Within HSE06 on r2SCAN geometries, a Zn atom (bonded to 4 O; 2.82 Å from the defect) at an O vacancy (charge +2; the missing O was bonded to 4 Zn; nearest metals Zn at 2.4 Å, Zn at 2.8 Å, Zn at 3.0 Å, Zn at 3.1 Å and Ga at 3.6 Å) in amorphous In-Ga-Zn-O (In:Ga:Zn = 1:3:6) (remark: such values missed their lab check; a learned potential made the glass; includes a lasting rearrangement of the glass) is found to have a ⁶⁷Zn NQCC (C_Q) of 28.5 MHz.

A Zn atom (bonded to 4 O; 3.07 Å from the defect) at interstitial H (charge -1; as H on metal; nearest metals Zn at 1.6 Å, Zn at 1.7 Å, Zn at 2.4 Å, Zn at 2.4 Å and Zn at 3.0 Å) in amorphous Ga-Zn mixed oxide with a molar Ga-to-Zn ratio of 1:5 was studied in r2SCAN meta-GGA (remark: such values missed their lab check; a learned potential made the glass; usually not the lowest form at this charge), where its ⁶⁷Zn NQCC (C_Q) equals -19.4 MHz and its electric field gradient asymmetry parameter equals 0.56.

A Zn atom (bonded to 4 O; 3.00 Å from the defect) at interstitial H (charge +1; as a hydroxyl; nearest metals Zn at 2.4 Å, Zn at 2.5 Å, Zn at 2.6 Å, In at 2.7 Å and Zn at 3.0 Å) in amorphous In-Zn mixed oxide with a molar In-to-Zn ratio of 1:2 was studied in LAK on r2SCAN geometries (remark: such values missed their lab check; a learned potential made the glass), where its ⁶⁷Zn NQCC (C_Q) equals 25.0 MHz.

Within r2SCAN meta-GGA, a Zn atom (bonded to 5 O; 3.81 Å from the defect) at an O vacancy holding two H (charge 0; as two H on metals; the missing O was bonded to 1 Ga and 3 Zn; nearest metals Ga at 1.7 Å, Zn at 2.2 Å, Zn at 2.4 Å, Zn at 2.5 Å and Zn at 3.3 Å) in amorphous Ga-Zn mixed oxide with a molar Ga-to-Zn ratio of 1:2 (remark: such values missed their lab check; a learned potential made the glass; includes a lasting rearrangement of the glass) is found to have a ⁶⁷Zn NQCC (C_Q) of -13.2 MHz and an electric field gradient asymmetry parameter of 0.65.

Within HSE06 on r2SCAN geometries, a Zn atom (bonded to 5 O; 3.96 Å from the defect) at an O vacancy (charge +2; the missing O was bonded to 4 Zn; nearest metals Zn at 1.9 Å, Zn at 2.0 Å, Zn at 2.1 Å, Zn at 2.9 Å and Zn at 3.3 Å) in amorphous In-Zn mixed oxide with a molar In-to-Zn ratio of 1:5 (remark: such values missed their lab check; a learned potential made the glass) is found to have a ⁶⁷Zn NQCC (C_Q) of 13.9 MHz.

Within LAK on r2SCAN geometries, a Zn atom (bonded to 4 O; 3.99 Å from the defect) at interstitial H (charge -1; as H on metal; nearest metals Ga at 1.6 Å, Ga at 2.5 Å, Ga at 2.9 Å, Ga at 3.0 Å and Ga at 3.2 Å) in amorphous Ga-Zn mixed oxide with a molar Ga-to-Zn ratio of 2:1 (remark: such values missed their lab check; a learned potential made the glass; usually not the lowest form at this charge) is found to have a ⁶⁷Zn NQCC (C_Q) of 26.9 MHz.

Within LAK on r2SCAN geometries, a Zn atom (bonded to 4 O; 2.98 Å from the defect) at interstitial H (charge -1; as H on metal; nearest metals Ga at 1.6 Å, Zn at 2.1 Å, Ga at 2.9 Å, Zn at 3.0 Å and Zn at 3.3 Å) in amorphous Ga-Zn oxide (Ga:Zn = 1:1) (remark: such values missed their lab check; a learned potential made the glass; usually not the lowest form at this charge) is found to have a ⁶⁷Zn NQCC (C_Q) of 16.7 MHz.

Within r2SCAN meta-GGA, a Zn atom (neighbours O at 1.93, 1.94 and 1.96 Å; H at 1.70 Å; nearest metal In at 2.96 Å; 1.7 Å from the defect) at interstitial H (charge -1; as H on metal; nearest metals Zn at 1.7 Å, In at 1.9 Å, Zn at 2.5 Å, Ga at 2.9 Å and In at 3.2 Å) in amorphous In-Ga-Zn-O (In:Ga:Zn = 5:1:3) (remark: such values missed their lab check; a learned potential made the glass; usually not the lowest form at this charge) is found to have a ⁶⁷Zn NQCC (C_Q) of 19.1 MHz and an electric field gradient asymmetry parameter of 0.32.